DFT results

SrLaAl3O7 (space group Cmm2), temperature: 600 by r2SCAN -> lattice thermal conductivity along the c axis at 600 K (BTE, r2SCAN) 1.54 W/(m K)
rhombohedral perovskite AlLaO3, temperature: 600 by r2SCAN -> lattice thermal conductivity along the c axis at 600 K (BTE, r2SCAN) 6.04 W/(m K)